transition-state theory on r2SCAN+rVV10 predicts that tris(cyclopentadienyl)lanthanum adsorbed on TiN(100) (clean surface) (slab cell with a surface area of 1.16 nm²) (remark: not checked against measurements) has a Arrhenius activation energy of molecular desorption (250 °C) of 1.20 eV, a log10 of the prefactor of molecular desorption in s⁻¹ (250 °C) of 18.5, a log10 of the rate constant of molecular desorption in s⁻¹ (150 °C) of 4.1, a log10 of the rate constant of molecular desorption in s⁻¹ (250 °C) of 6.9, a log10 of the rate constant of molecular desorption in s⁻¹ (350 °C) of 8.7 and a log10 of the rate constant of molecular desorption in s⁻¹ (450 °C) of 10.0.
transition-state theory on ωB97M-V//r2SCAN+rVV10 predicts that H2O adsorbed on a full inhibitor layer of ethanethiol (bound by EtSH + OH* → C2H5S* + H2O; 3.3 per nm²) on amorphous HfO2 film surface with an areal OH density of 6.7/nm² (slab cell with a surface area of 1.19 nm²) (remark: r2SCAN+rVV10 missed its lab check on layers' densities and losses; one patch of a glass that a learned potential made; the reference surface relaxed to a lower form) has a Arrhenius activation energy of molecular desorption (250 °C) of 0.61 eV, a log10 of the rate constant of molecular desorption in s⁻¹ (150 °C) of 8.7, a log10 of the rate constant of molecular desorption in s⁻¹ (250 °C) of 10.1, a log10 of the rate constant of molecular desorption in s⁻¹ (350 °C) of 11.0 and a log10 of the rate constant of molecular desorption in s⁻¹ (450 °C) of 11.7.
transition-state theory on rev-vdW-DF2//r2SCAN+rVV10 predicts that bis(cyclopentadienyl)dimethylhafnium adsorbed on a full inhibitor layer of butanal (bound by butanal → C4H7O* + ½ H2; 3.8 per nm²) on bare Ru(0001) (1.57 nm² cell) (remark: not checked against measurements; with estimated vibrations) has a Arrhenius activation energy of molecular desorption (250 °C) of 0.50 eV, a log10 of the rate constant of molecular desorption in s⁻¹ (150 °C) of 11.8 and a log10 of the rate constant of molecular desorption in s⁻¹ (250 °C) of 13.0.
transition-state theory on r2SCAN+rVV10 gives bis(2,4-dimethylpentadienyl)ruthenium adsorbed on amorphous Al2O3 film surface with an areal OH density of 7.2/nm² (slab cell with a surface area of 2.22 nm²) (remark: not checked against measurements; one patch of a glass that a learned potential made; the slab has a lower form) a Arrhenius activation energy of molecular desorption (250 °C) of 1.04 eV, a log10 of the prefactor of molecular desorption in s⁻¹ (250 °C) of 17.8, a log10 of the rate constant of molecular desorption in s⁻¹ (150 °C) of 5.4, a log10 of the rate constant of molecular desorption in s⁻¹ (250 °C) of 7.8, a log10 of the rate constant of molecular desorption in s⁻¹ (350 °C) of 9.4 and a log10 of the rate constant of molecular desorption in s⁻¹ (450 °C) of 10.5.
transition-state theory on optB88-vdW//r2SCAN+rVV10 predicts that HfCl4 adsorbed on a full inhibitor layer of (tert-butyl)(dimethylamino)dimethylsilane (bound by SiMe2(tBu)(NMe2) + H* → SiC6H15* + C2H7N; 2.1 per nm²), less one molecule per cell, on amorphous SiO2 film surface with an areal OH density of 4.1/nm² (slab cell with a surface area of 1.45 nm²) (remark: not checked against measurements; one patch of a glass that a learned potential made; the slab has a lower form; with estimated vibrations) has a Arrhenius activation energy of molecular desorption (250 °C) of 1.18 eV, a log10 of the rate constant of molecular desorption in s⁻¹ (150 °C) of 4.0, a log10 of the rate constant of molecular desorption in s⁻¹ (250 °C) of 6.7 and a log10 of the rate constant of molecular desorption in s⁻¹ (350 °C) of 8.5.
transition-state theory on rev-vdW-DF2//r2SCAN+rVV10 gives MoO2Cl2 adsorbed on dimerized Si(100)-(2×1) slab bearing one NH2 per dimer along one side of the row and one H per dimer along the other (slab cell with a surface area of 1.18 nm²) (remark: not checked against measurements) a Arrhenius activation energy of molecular desorption (250 °C) of 0.95 eV, a log10 of the rate constant of molecular desorption in s⁻¹ (150 °C) of 7.5, a log10 of the rate constant of molecular desorption in s⁻¹ (250 °C) of 9.7, a log10 of the rate constant of molecular desorption in s⁻¹ (350 °C) of 11.2 and a log10 of the rate constant of molecular desorption in s⁻¹ (450 °C) of 12.2.
transition-state theory on r2SCAN+rVV10 gives MoO2Cl2 adsorbed on a full inhibitor layer of butanethiol (bound by BuSH → C4H9S* + ½ H2; 5.9 per nm²), less one molecule per cell, on clean Mo(110) (slab cell with a surface area of 1.54 nm²) (remark: not checked against measurements; it binds more strongly between the inhibitors; the adsorbed precursor is ionized, so this holds only at about one per cell; with estimated vibrations) a Arrhenius activation energy of molecular desorption (400 °C) of 0.94 eV, a log10 of the prefactor of molecular desorption in s⁻¹ (400 °C) of 16.4, a log10 of the rate constant of molecular desorption in s⁻¹ (250 °C) of 7.4, a log10 of the rate constant of molecular desorption in s⁻¹ (400 °C) of 9.4 and a log10 of the rate constant of molecular desorption in s⁻¹ (550 °C) of 10.7.
transition-state theory on r2SCAN+rVV10 predicts that (1,3-cyclohexadiene)(p-cymene)ruthenium adsorbed on OH-covered wurtzite CoO(0001) (5.7 bridging OH/nm²) as a model for the native oxide on Co (slab cell with a surface area of 1.40 nm²) (remark: not checked against measurements) has a Arrhenius activation energy of molecular desorption (250 °C) of 1.16 eV, a log10 of the prefactor of molecular desorption in s⁻¹ (250 °C) of 18.7, a log10 of the rate constant of molecular desorption in s⁻¹ (150 °C) of 4.8, a log10 of the rate constant of molecular desorption in s⁻¹ (250 °C) of 7.5, a log10 of the rate constant of molecular desorption in s⁻¹ (350 °C) of 9.3 and a log10 of the rate constant of molecular desorption in s⁻¹ (450 °C) of 10.6.